Simulation summary

r²SCAN run on Sn2RhLa (Cmcm, No. 63) finished: E_form = -0.84 eV/atom
r2SCAN+rVV10 run on CS3Cl4 (P-1, No. 2) finished: E_form = -0.06 eV/atom
r2SCAN+rVV10 run on NpCaF6 (P-6m2, No. 187) finished: E_form = -4.03 eV/atom
PBE run on Ba2KO (Cmme, No. 67) finished: E_form = -1.29 eV/atom
r²SCAN run on CsAuHg (P4/nmm) finished: E_form = -0.30 eV/atom
PBE run on cesium hexafluorobismuthate (R-3m, No. 166) finished: E_form = -2.23 eV/atom
r²SCAN run on Al5Au3La2 (Ibam, No. 72) finished: E_form = -0.78 eV/atom
r²SCAN run on α-cristobalite gallium phosphate finished: E_form = -2.31 eV/atom [measured: GaPO4 (trigonal, P3121): formation enthalpy = -1413 kJ/mol]
r2SCAN+D4 run on bismuth(III) oxide (Pnma, No. 62) finished: E_form = -1.29 eV/atom [measured: Bi2O3 (P21/c): formation enthalpy = -137.1 kcal/mol (291 K)]
r²SCAN run on BiKP2O7 (P21/c, No. 14) finished: E_form = -2.25 eV/atom
r²SCAN run on Ga4Cu3TlO12 (C2/m, No. 12) finished: E_form = -1.32 eV/atom
r²SCAN run on W2V2GeC3 (P-6m2, No. 187) finished: E_form = -0.27 eV/atom
PBE run on CrNiCsF6 (Imma, No. 74) finished: E_form = -2.44 eV/atom
r²SCAN run on Ni3Mn3GeAs2 (P3m1, No. 156) finished: E_form = -0.36 eV/atom
r²SCAN run on Na2MnF4 (P1) finished: E_form = -2.91 eV/atom
r2SCAN+rVV10 run on Cs2RhS2 (Ibam) finished: E_form = -0.84 eV/atom